When β-Al2TiO5 is calculated with MACE-MPA-0 (machine-learned potential), the E_form is -3.18 eV atom⁻¹. In the lab, Al2TiO5 (Cmcm) shows a formation enthalpy of -2625.5 kJ/mol (298 K).
When ordered RbZnAs0.5Sb0.5 [P-6m2, #187] is calculated with GAM, the E_form is -0.23 eV atom⁻¹.
When BaAuAgGe2 [I-4m2, #119] is calculated with HSE (remark: doubtful: it includes the strain energy of another functional's geometry), the E_form is -0.42 eV atom⁻¹.
We ran LDA on Zr2PdAg3In2 [P-4m2, #115] (remark: doubtful: it includes the strain energy of another functional's geometry) and found that its E_form is -0.35 eV atom⁻¹.
We ran HSE on LiCuSe [F-43m, #216] and found that its E_form is -0.83 eV atom⁻¹.
When ZnCd3Hg2Se4Te2 [Cm, #8] is calculated with MACE-MPA-0 (machine-learned potential), the E_form is -0.46 eV atom⁻¹.
We ran HSE on VRuIr2O8 [Immm, #71] and found that its E_form is -1.29 eV atom⁻¹.
We ran MACE-MPA-0 (machine-learned potential) on PbZnSnTe3 [Imm2, #44] and found that its E_form is -0.28 eV atom⁻¹.